Calculated properties

Al2BP3 [I-4m2], +1% uniaxial strain along [100], other dimensions held by optB86b-vdW => electron effective mass m* 0.34 m₀
MgCdSe2 [P3m1], on the lattice of MgZnSe2 by GLLB-SC => electron effective mass m* 0.18 m₀
cubic gallium monophosphide, at 1.5 GPa by MS2 => electron effective mass m* 0.33 m₀; vs lab value: GaP (F-43m) at ambient pressure: electron mass 0.254 m_e
Ca3NSb [Pm-3m], -1.6% uniaxial strain along [001] by PBEsol (remark: doubtful: the gap is so narrow that the bands may be inverted) => electron effective mass m* 0.13 m₀
ordered CdS0.5Se0.5 [P-4m2], -1% uniaxial strain along [001] by PBEsol => electron effective mass m* 0.08 m₀
platinous sulfide [P42/mmc], -2.25% uniaxial strain along [001] by PBEsol => electron effective mass m* 1.12 m₀
ordered KI0.75Cl0.25 [Pm-3m] by PBE => electron effective mass m* 0.37 m₀
zincblende zinc monoselenide [F-43m] by LDA => electron effective mass m* 0.09 m₀; vs lab value: electron mass 0.16 m_e (zone-centre band edge, estimated for 0 K)
carbon [Fd-3m], +2% biaxial strain in the (001) plane by GLLB-SC => electron effective mass m* 0.39 m₀; vs lab value: unstrained C (diamond, Fd-3m): electron mass 0.386 m_e (single crystal, conductivity, time-resolved cyclotron resonance)
zincblende cadmium(II) telluride by WC => electron effective mass m* 0.05 m₀; vs lab value: electron mass 0.1 m_e (zincblende)
ZnTeO4 [P2/c] by r2SCAN => electron effective mass m* 0.27 m₀
InB3N4 [P-43m], +1.5% biaxial strain in the (001) plane by r2SCAN => electron effective mass m* 0.87 m₀
HgZn2SSe2 [I-4m2] by PBEsol => electron effective mass m* 0.05 m₀
3C-carborundum [F-43m], at 6 GPa by GFN1-xTB (tight binding) => electron effective mass m* 0.42 m₀; vs lab value: SiC (zincblende, F-43m) at ambient pressure: electron mass 0.31 m_e
α-aluminum trihydride, at 5 GPa by LDA (VWN) => electron effective mass m* 0.33 m₀
CaMg2Bi2 [P-3m1] by r2SCAN (remark: doubtful) => electron effective mass m* 0.30 m₀